{"compound": "barium cadmium tantalate", "space_group": "P3̄m1", "method": "r2SCAN meta-GGA", "calculated min. direct gap (incl. SOC) [eV]": 4.08}
{"compound": "Ba₂Nb₆O₁₅(TeO₃)₂", "space_group": "C2/m", "method": "r2SCAN meta-GGA", "calculated min. direct gap (incl. SOC) [eV]": 2.75}